Computed values

We ran r²SCAN+rVV10 on a C atom (bonded to H, O and 2 C) of intact adsorbed iPrOH on adsorbate-free Mo(110) (θ = 0.89 nm⁻²) and found that its d(C–H) is 1.10 angstrom, its d(C–O) is 1.49 angstrom, its carbon–carbon bond length is 1.51 angstrom and its height relative to the topmost heavy atom of the surface before adsorption is 3.1 angstrom.

When Si on Zn's site next to a vacancy of Zn in wurtzite ZnO (space group P63mc) (in its lowest form at each charge) is calculated with HSEsol (remark: not checked against measurements), the charge-state transition level (+/0) referenced to the VBM is 0.45 eV, the pressure coefficient of the (+1/0) charge transition level with respect to the valence band edge is -15 meV/GPa and the shift per unit pressure of the (+1/0) trap depth measured from the conduction band edge, EC − ET is 30 meV/GPa.

When a bilayer of α-In2Se3 (fourfold side down) on α-In2Se3 (fourfold side up) midway between AcBbA BcCaB and AcBbA CaAbC stacking (bottom-up stacking notation, uppercase anions) is calculated with HSE06-D3(BJ) on r²SCAN+rVV10 geometries (remark: not checked against measurements; a layer's own planes slip at some shifts, so it may keep its form only by symmetry; sensitive to the layer spacing, which this method didn't relax), the stacking energy relative to AcBbA BcCaB is 30.57 meV per unit cell.

We ran PBEsol on r²SCAN geometries on slip by 1/6[1̄1̄2] on the (111) plane in HfN (space group Fm3̄m) (remark: not checked against measurements) and found that its unstable stacking-fault energy, relaxed only along the normal is 1572 mJ/m² and its generalized stacking fault energy (GSFE) at the end of the slip path, relaxed only normal to the fault plane is 1040 mJ/m².

When the reaction Ti(CH3CH(CH3)O)2(NH2)* → Ti(CH3CH(CH3)OH)(CH3CH(CH3)O)(NH)* on N/Ti-terminated TiN(100) is calculated with r²SCAN+rVV10//rev-vdW-DF2 (remark: this method puts whole depositions too far uphill), the reaction energy at infinite separation of the adsorbed species is 1.78 eV.

When the hydrogen–zinc neutral-atom pair in isolation (most stable electronic state found within the spin-unrestricted approach) is calculated with scalar-relativistic r²SCAN, the number of spin-up minus spin-down electrons with the atoms 0.25 Å apart is 1, the number of spin-up minus spin-down electrons with the atoms 0.3 Å apart is 1, the number of spin-up minus spin-down electrons with the atoms 0.35 Å apart is 1, the number of spin-up minus spin-down electrons with the atoms 0.4 Å apart is 1, the number of spin-up minus spin-down electrons with the atoms 0.45 Å apart is 1 and the number of spin-up minus spin-down electrons with the atoms 0.5 Å apart is 1.

When an O atom (bonded to 2 In, 1 Ga and 1 Zn; 2.77 Å from the defect) at an O vacancy holding one H (charge -1; as H on metal; the missing O was bonded to 2 In and 2 Zn; nearest metals In at 1.3 Å, In at 1.7 Å, In at 2.8 Å, Zn at 3.8 Å and Ga at 3.8 Å) in amorphous In-Ga-Zn oxide (In:Ga:Zn = 3:1:2) is calculated with HSE06 on r²SCAN geometries (remark: such values missed their lab check; a learned potential made the glass; metals trap two of the electrons, and in HSE06 such forms are almost never as stable as charge +1), the ¹⁷O C_Q is 1.42 MHz.

We ran PBE0-D3(BJ)//ωB97X-D3(BJ) on the gas-phase dissociative ionization e⁻ + SnHEt3 → SnHEt2 + C2H5⁺ + 2 e⁻ (remark: not checked against measurements) and found that its thermochemical threshold Eth(0 K) is 10.79 eV.

When the reaction HfCl4 → HfCl3* + Cl* at a full inhibitor layer of pivalic acid (bound by tBuCOOH → C5H9O2* + ½ H2; 3.8 per nm²) on bare Ru(0001) (1.57 nm² cell, gas at 10 Pa) is calculated with transition-state theory on rev-vdW-DF2//r²SCAN+rVV10 (remark: not checked against measurements; from a constrained structure, not a true saddle; the top may be a constrained point on the way into the layer; with estimated vibrations), the activation energy of the reaction from the adsorbed state, from the local Arrhenius slope at 250 °C is 0.40 eV, the log10[k(250 °C)/s⁻¹] for the adsorbed precursor state reacting is 8.2, the common logarithm of the rate coefficient for the reverse process (per second) at 250 °C is 0.2 and the log10 of the reaction probability at 250 °C is -5.6.

We ran r²SCAN+rVV10 on GaN(101̄0), initially unterminated, after 4.1 N/nm² were exchanged for 3 Cl each (0.99 nm² surface cell) (remark: a rebuilt layer, which a real surface needn't reach; from a provisional projection) and found that its mean Cl-Ga ICOHP for added chlorine bonded to 2 Ga is -4.83 eV and its ICOBI_avg (Cl–Ga) for added Cl with 2 Cl–Ga bonds is 0.59.

When the Al(CH₃) adlayer on the Al-terminated Al₃Ta(110) surface (surface cell area 1.4 nm²) is calculated with r²SCAN+rVV10//rev-vdW-DF2 (remark: not checked against measurements; at best metastable in rev-vdW-DF2), the adlayer formation energy per adsorbate at 12.9/nm², with bulk Al, gaseous CH₄ and gaseous H₂ as reference states is 0.91 eV.

When a Cu-for-Ti substitution (CuTi) in rutile TiO₂ (charge -1, spin 1, about D2h symmetry, nucleus: O with 3 Ti at 1.95 to 1.99 Å, 4.51 Å from the atom with the most spin, mean of 2 alike) is calculated with r²SCAN on HSE06 geometries (remark: in a test radical the isotropic part was over 25% off the all-electron value), the isotropic ¹⁷O hyperfine constant A_iso is -1.54 MHz and the A_dip(¹⁷O) (A∥ = A_iso + 2A_dip) is -0.64 MHz.

When H⁻ production by DEA to gas-phase BH(AsH₃) with B(AsH₃) as the neutral fragment is calculated with PBE0-D3(BJ)//ωB97X-D3(BJ) (remark: not checked against measurements; a ground state's spin is unsure; a species has a lower, rearranged form; the neutral has a lower form), the thermochemical threshold Eth(0 K) is 3.13 eV.

We ran B3LYP-D4/C-PCM with no outer waters on aqueous [WO2(C6H4NO2)(OH)(H2O)] (distorted octahedral, singlet, ligand bound by 1 carboxyl O and 1 ring N; ligand, in any protonation state: picolinate) and found that its O–H bond length of the H with the most positive partial charge is 0.971 angstrom, its zero-point energy correction is 362.1 kJ mol⁻¹ and its co-ordination number of the tungsten centre is 6.

When gaseous TaH2 (name: tantalum dihydride) is calculated with ωB97M-V//ωB97X-D3(BJ) (remark: a ground state's spin is unsure; not a one-electron transition, so may not be a spectrum's first strong band), the anion relaxation energy (E_relaxed − E_neutral geometry) is -0.02 eV.

When the H-H pair (Hᵢ–Hᵢ) in ordered Hf₀.₅Zr₀.₅O₂ (space group Pc) (ordered alloy, lowest-energy configuration for each charge state) is calculated with DD-r²SCAN (remark: not checked against measurements), the lowest principal elastic dipole moment at charge -2 and EF = Ev (positive sign: defect expands the lattice) is -2.8 eV, the intermediate principal value of the elastic dipole tensor (positive = expansive) for charge state -2, Fermi level at the VBM is 10.7 eV and the P1 in the -2 charge state for EF = Ev (elastic dipole principal values ordered P1 ≥ P2 ≥ P3, positive for dilatation of the crystal) is 18.8 eV.

We ran a collision-limit estimate on CCSD(T)//PBE0-D3(BJ) on the gas-phase reaction CoCl2(NCMe) → CoCl2 + MeCN (NCMe: acetonitrile) (remark: not checked against measurements) and found that its upper limit of log10 k∞ (k∞ in s⁻¹) at 200 °C is 6.3, its upper limit of log10 k∞ (k∞ in s⁻¹) at 300 °C is 7.9 and its upper limit of log10 k∞ (k∞ in s⁻¹) at 400 °C is 9.1.

When the pre-reaction complex of the gas-phase reaction WCl₅ + Si(OH)(OSiH₃)₃ → W(OH)Cl₄ + SiCl(OSiH₃)₃ (doublet; second reactant: a molecular model of a lone silanol; surface modeled: silica) is calculated with ωB97X-D3(BJ), the W–Cl distance (bond broken in the reaction) is 2.34 angstrom, the Mayer bond index of the W-Cl bond that the reaction cleaves is 0.95, the Si–O distance (bond broken in the reaction) is 1.69 angstrom, the Mayer bond index of the Si-O bond that the reaction cleaves is 0.95, the W-O bond distance (bond that forms during the reaction) is 2.18 angstrom and the tungsten-oxygen bond order from Mayer analysis for the bond that the reaction forms is 0.39.

We ran r2SCAN on a Zn atom (bonded to 4 O; 3.67 Å from the defect) at an O vacancy holding one H (charge +1; as H on metal; the missing O was bonded to 4 In; nearest metals In at 2.1 Å, In at 2.2 Å, In at 2.2 Å, In at 2.4 Å and Zn at 3.5 Å) in amorphous In-Zn-O with In:Zn = 1:1 (remark: not checked against measurements; a learned potential made the glass; without the cell's charged background, about 0.2 eV higher per unit of positive charge; with the core hole its sign may differ) and found that its Zn 1s binding energy shift without final-state effects, relative to the Zn average in the defect-free film is -0.03 eV and its initial-state Zn 1s core-level binding energy shift relative to the same atom in the defect-free structure is 0.01 eV.

We ran scalar-relativistic LDA on an isolated pair of neutral Ti and Ni atoms (lowest electronic state found, relative to the separate atoms) (remark: not checked against measurements) and found that its energy relative to the separated atoms at R = 0.5 Å is 1078.3 eV, its energy relative to the separated atoms at R = 0.6 Å is 545.6 eV, its energy relative to the separated atoms at R = 0.7 Å is 294.3 eV, its energy relative to the separated atoms at R = 0.8 Å is 168.1 eV, its energy relative to the separated atoms at R = 0.9 Å is 98.61 eV and its energy relative to the separated atoms at R = 1 Å is 57.03 eV.

We ran r²SCAN+rVV10 on wurtzite-type AlN with lutetium substituted on 8.33% of the cation sites (fully relaxed, single Al₄₄Lu₄N₄₈ SQS) and found that its longitudinal bulk acoustic wave velocity along the c axis, open circuit is 9.41 km/s.

When the gas-phase dissociation TeCl(OEt)⁺ → TeCl⁺ + OEt is calculated with ωB97M-V//ωB97X-D3(BJ) (remark: not checked against measurements; a structure keeps a stray imaginary mode), the dissociation energy D_0 is 2.79 eV.

When one NH3 molecule in non-crystalline SiOCN with 11 atom % H (represented by Si₄₀O₄₀N₁₈C₁₀H₁₄) (at rest in the lowest-energy site of one cell, centered 2.4 Å from the nearest atom of the pristine glass, shortest contact H–O 2.04 Å) is calculated with r²SCAN+rVV10 (remark: the glass is a bond-switching model), the highest harmonic vibrational wavenumber of the guest in the rigid glass is 3530 cm^-1, the 2nd highest harmonic frequency from the guest-only partial Hessian is 3490 cm^-1, the ω_harm of the guest (3rd highest mode, fixed host) is 3370 cm^-1, the ω_harm of the guest (4th highest mode, fixed host) is 1630 cm^-1, the ω_harm of the guest (5th highest mode, fixed host) is 1620 cm^-1 and the ω_harm of the guest (6th highest mode, fixed host) is 1300 cm^-1.

We ran PBEsol ΔSCF on r²SCAN+rVV10 geometries on a surface N atom (bonded to 2 H and Si, and to Al of the adsorbate; donating 2 H bonds to N; level with the adsorbate-free surface's top heavy atom) beside intact adsorbed AlMeCl2 on (0001) face of beta-Si₃N₄ bearing 6.0 NH₂ and 6.0 NH species per square nanometre (θ = 0.67 nm⁻²) (remark: its lab check passed, but had no case like this) and found that its N 1s XPS peak position on a binding-energy scale zeroed at the adsorbate-free surface's vacuum level and calibrated with one measured line is 402.87 eV and its N 1s core-level shift with respect to the substrate line is 2.32 eV.

When the reaction Ti(cyclo[CCHCHCHCHCH])* → Ti* + cyclo[CCHCHCHCHCH]* on Al-terminated γ-TiAl(110) is calculated with harmonic transition-state theory on optB88-vdW//rev-vdW-DF2 (remark: the same calculation in rev-vdW-DF2 missed its lab check on barriers; no saddle was found on the path), the log10 k_fwd (s⁻¹) at 200 °C is -3.8, the log10 k_fwd (s⁻¹) at 300 °C is -0.6 and the log10 k_fwd (s⁻¹) at 400 °C is 1.7.

We ran PBEsol + a wind-force scattering model on the exchange of a host Al atom with a neighboring Al vacancy in Al₂Y (space group Fd3̄m) (2.78 Å hop along (0, -0.25, 0.25) in fractional coordinates) (remark: the same calculation in r2SCAN missed its lab check; its sign is often wrong in transition metals) and found that its electron-wind coefficient K = Z*_wind ρ for current along the jump (negative for a push along the electron flow) is -207 μΩ cm.

When an O atom (bonded to 3 In and 1 Ga; 2.97 Å from the defect) at interstitial H (charge -1; as H on metal; nearest metals Ga at 1.6 Å, Ga at 2.0 Å, Ga at 2.8 Å, In at 3.2 Å and In at 3.2 Å) in amorphous In-Ga-O with In:Ga = 1:1 is calculated with LAK on r²SCAN geometries (remark: such values missed their lab check; a learned potential made the glass; usually not the lowest form at this charge), the ¹⁷O C_Q is 2.49 MHz.

We ran rev-vdW-DF2 on r²SCAN+rVV10 geometries on single zinc atom on free-standing graphene with a V6 hexavacancy (one ring) (remark: the same calculation in r2SCAN+rVV10 missed its lab check) and found that its binding energy at the global-minimum site with respect to the free atom, positive if bound is 3.59 eV and its energy at the global minimum site vs. adatom on the pristine sheet is -3.47 eV.

We ran ωB97M-V/SMD//B3LYP-D4 with no outer waters and a literature proton hydration energy on the protolytic equilibrium [RuO₂F(OH)(H₂O)] ⇌ [RuO₂F(OH)₂]⁻ + H⁺ in aqueous medium (remark: this method missed its lab check; the method's mean absolute error on like measurements is 4.1 log units; a closed shell was kept, though an open one is lower) and found that its acid ionization constant (pK_a) at 25 °C is -0.2 and its standard Gibbs free energy of reaction at 25 °C is -1.1 kJ mol⁻¹.

We ran r²SCAN+rVV10 on a superlattice of alternating (001) layers of perovskite SrTiO₃ and CaZrO₃ (1 and 1 cation planes in turn, stress-free, space group Pc, pseudocubic axes a ≤ b) (remark: not checked against measurements; omits the quantum motion that keeps real SrTiO3 non-polar) and found that its mean Ti polar displacement ⟨ua⟩ is 0.120 angstrom, its average polar shift of Ti in the b direction is 0.120 angstrom and its polar displacement parallel to c averaged over titanium sites is 0.085 angstrom.

When gaseous Mn(MeCp)(CO) (name: carbonyl(methylcyclopentadienyl)manganese) is calculated with ωB97X-D3(BJ), the minimum center–ligand bond length r(Mn–C) is 1.902 angstrom, the longest Mn–C distance from the central atom to a ligand is 2.358 angstrom and the C-Mn-MeCp angle is 153 degrees.

When the third transition state in the aqueous cleavage of the Si-N bond of Si(NH2)2F-NHSiH3 (a cluster model of silicon nitride) by HO2⁻ (keeping its O-O bond) (3 further explicit waters, etchant at 1 mol/L, associative path; at this point: Si-N breaks) is calculated with ωB97M-V/SMD//B3LYP-D4, the Wiberg bond index of the Si–N bond to the leaving group is 0.08, the intrinsic atomic orbital (IAO) charge on the Si center is 1.87 e and the IAO charge on the leaving N is -1.04 e.